First-principles data

## Ca10(PO4)6Te (P-3)
r2SCAN meta-GGA results
field gradient Vzz (P): -1.03 ×10²¹ V/m²
field gradient's asymmetry (P): 0.38
field gradient Vzz (Te): 15.6 ×10²¹ V/m²
field gradient's asymmetry (Te): 0.00

## monoclinic Hf₂ZrNi₂Pd₂P₄ (Pm, monoclinic)
r2SCAN meta-GGA results
field gradient Vzz (Zr): -2.59 ×10²¹ V/m²
field gradient's asymmetry (Zr): 0.57
quadrupole coupling size (Zr): 11.0 MHz
highest NQR line (Zr): 3.13 MHz

## hexagonal Y₃Ni₁₃B₂ (P6/mmm, hexagonal)
r2SCAN meta-GGA results
field gradient Vzz (B): -0.61 ×10²¹ V/m²
field gradient's asymmetry (B): 0.00
quadrupole coupling size (B): 0.599 MHz
highest NQR line (B): 0.299 MHz

## monoclinic Sc₈Cu₂Zn (C2/m, monoclinic)
r2SCAN meta-GGA results
field gradient Vzz (Cu): -2.62 ×10²¹ V/m²
field gradient's asymmetry (Cu): 0.79
quadrupole coupling size (Cu): 13.9 MHz
highest NQR line (Cu): 7.65 MHz
field gradient Vzz (Zn): 0.38 ×10²¹ V/m²
field gradient's asymmetry (Zn): 0.16

## monoclinic Rb₃Ba₂NpTe₆ (C2/m, monoclinic)
r²SCAN+rVV10 results
field gradient Vzz (Ba): 2.51 ×10²¹ V/m²
field gradient's asymmetry (Ba): 0.30
quadrupole coupling size (Ba): 14.3 MHz
highest NQR line (Ba): 7.28 MHz

## Ca2NiRhSb2 (Ibam)
r2SCAN meta-GGA results
field gradient Vzz (Ca): -0.87 ×10²¹ V/m²
field gradient's asymmetry (Ca): 0.07
quadrupole coupling size (Ca): 0.857 MHz
highest NQR line (Ca): 0.184 MHz
field gradient Vzz (Ni): 3.53 ×10²¹ V/m²
field gradient's asymmetry (Ni): 0.57

## La3UO6Cl3 (P63/m)
r2SCAN meta-GGA results
field gradient Vzz (La): -3.09 ×10²¹ V/m²
field gradient's asymmetry (La): 0.54
quadrupole coupling size (La): 15.4 MHz
highest NQR line (La): 3.19 MHz
field gradient Vzz (U): -105 ×10²¹ V/m²
field gradient's asymmetry (U): 0.00

## Ca4AuInPb2 (R-3m)
r2SCAN meta-GGA results
field gradient Vzz (In): -1.97 ×10²¹ V/m²
field gradient's asymmetry (In): 0.00
quadrupole coupling size (In): 36.7 MHz
highest NQR line (In): 6.11 MHz

## Cs2RbK3I6 (C2/m)
r²SCAN+rVV10 results
field gradient Vzz (Cs): -2.49 ×10²¹ V/m²
field gradient's asymmetry (Cs): 0.27
quadrupole coupling size (Cs): 0.206 MHz
highest NQR line (Cs): 0.044 MHz
field gradient Vzz (Rb): -1.11 ×10²¹ V/m²
field gradient's asymmetry (Rb): 0.48

## Na2S4O6·2H2O (C2)
r2SCAN meta-GGA results
field gradient Vzz (Na): -0.62 ×10²¹ V/m²
field gradient's asymmetry (Na): 0.43
quadrupole coupling size (Na): 1.56 MHz
highest NQR line (Na): 0.804 MHz

## tetragonal yttrium oxychloride (P4/nmm, tetragonal)
r2SCAN meta-GGA results
field gradient Vzz (Y): 6.39 ×10²¹ V/m²
field gradient's asymmetry (Y): 0.00
field gradient Vzz (O): 0.35 ×10²¹ V/m²
field gradient's asymmetry (O): 0.00
quadrupole coupling size (O): 0.215 MHz
highest NQR line (O): 0.065 MHz

## monoclinic MoRu (C2/m, monoclinic)
r2SCAN meta-GGA results
field gradient Vzz (Mo): -3.07 ×10²¹ V/m²
field gradient's asymmetry (Mo): 0.67
quadrupole coupling size (Mo): 1.64 MHz
highest NQR line (Mo): 0.457 MHz
field gradient Vzz (Ru): 2.19 ×10²¹ V/m²
field gradient's asymmetry (Ru): 0.88

## Y2Pd5Ag (I4/mmm)
r2SCAN meta-GGA results
field gradient Vzz (Y): 1.50 ×10²¹ V/m²
field gradient's asymmetry (Y): 0.46
field gradient Vzz (Ag): -8.88 ×10²¹ V/m²
field gradient's asymmetry (Ag): 0.00

## triclinic BaRh₂F₁₂ (P1̄, triclinic)
r²SCAN+rVV10 results
field gradient Vzz (Ba): -3.21 ×10²¹ V/m²
field gradient's asymmetry (Ba): 0.96
quadrupole coupling size (Ba): 18.3 MHz
highest NQR line (Ba): 10.5 MHz
field gradient Vzz (Rh): 22.0 ×10²¹ V/m²
field gradient's asymmetry (Rh): 0.04

## tetragonal ScZrTa₂C₄ (I4/mmm, tetragonal)
r2SCAN meta-GGA results
field gradient Vzz (Sc): 0.22 ×10²¹ V/m²
field gradient's asymmetry (Sc): 0.00
quadrupole coupling size (Sc): 1.17 MHz
highest NQR line (Sc): 0.251 MHz
field gradient Vzz (Zr): 0.32 ×10²¹ V/m²
field gradient's asymmetry (Zr): 0.00

## trigonal SrCaAg₂Bi₂ (P3m1, trigonal)
r²SCAN+rVV10 results
field gradient Vzz (Sr): 0.64 ×10²¹ V/m²
field gradient's asymmetry (Sr): 0.00
quadrupole coupling size (Sr): 4.73 MHz
highest NQR line (Sr): 0.788 MHz
field gradient Vzz (Ca): 0.48 ×10²¹ V/m²
field gradient's asymmetry (Ca): 0.00

## monoclinic RbFeNbTe₃ (P2₁/m, monoclinic)
r²SCAN+rVV10 results
field gradient Vzz (Rb): -3.81 ×10²¹ V/m²
field gradient's asymmetry (Rb): 0.01
quadrupole coupling size (Rb): 12.3 MHz
highest NQR line (Rb): 6.15 MHz
field gradient Vzz (Fe): -1.51 ×10²¹ V/m²
field gradient's asymmetry (Fe): 0.47

## tetragonal Ca₂TiPd₃Sb₄ (P4̄m2, tetragonal)
r2SCAN meta-GGA results
field gradient Vzz (Ca): 0.64 ×10²¹ V/m²
field gradient's asymmetry (Ca): 0.64
quadrupole coupling size (Ca): 0.633 MHz
highest NQR line (Ca): 0.130 MHz

## monoclinic Sc₂FeZn₆ (C2/m, monoclinic)
r2SCAN meta-GGA results
field gradient Vzz (Sc): 2.01 ×10²¹ V/m²
field gradient's asymmetry (Sc): 0.31
quadrupole coupling size (Sc): 10.7 MHz
highest NQR line (Sc): 2.27 MHz
field gradient Vzz (Fe): -3.14 ×10²¹ V/m²
field gradient's asymmetry (Fe): 0.16

## Sr3Y2BiCu3FeO12 (Amm2)
r²SCAN+U results
field gradient Vzz (Bi): -65.4 ×10²¹ V/m²
field gradient's asymmetry (Bi): 0.01
quadrupole coupling size (Bi): 667 MHz
highest NQR line (Bi): 111 MHz
field gradient Vzz (Fe): 3.15 ×10²¹ V/m²
field gradient's asymmetry (Fe): 0.02

## RaH2SiP4O14 (P-1)
r2SCAN meta-GGA results
field gradient Vzz (Si): -0.36 ×10²¹ V/m²
field gradient's asymmetry (Si): 0.97

## hexagonal MgIrZnSi (P6̄m2, hexagonal)
r2SCAN meta-GGA results
field gradient Vzz (Mg): -0.93 ×10²¹ V/m²
field gradient's asymmetry (Mg): 0.00
quadrupole coupling size (Mg): 4.47 MHz
highest NQR line (Mg): 1.34 MHz
field gradient Vzz (Zn): -0.99 ×10²¹ V/m²
field gradient's asymmetry (Zn): 0.00

## monoclinic CrSe₃ (P2₁/m, monoclinic)
r²SCAN+rVV10 results
field gradient Vzz (Cr): -1.88 ×10²¹ V/m²
field gradient's asymmetry (Cr): 0.41
quadrupole coupling size (Cr): 6.81 MHz
highest NQR line (Cr): 3.50 MHz

## tetragonal YPd₂Zn₂ (I4/mmm, tetragonal)
r2SCAN meta-GGA results
field gradient Vzz (Zn): -1.39 ×10²¹ V/m²
field gradient's asymmetry (Zn): 0.00
quadrupole coupling size (Zn): 4.11 MHz
highest NQR line (Zn): 1.23 MHz